Calculated properties

| Compound | Space group | Method | Adsorption energy of whole H2 in r2SCAN [eV] |
|---|---|---|---|
| (0 0 1)-oriented Y4ZrN5 surface | I4/mmm | r²SCAN | -0.07 |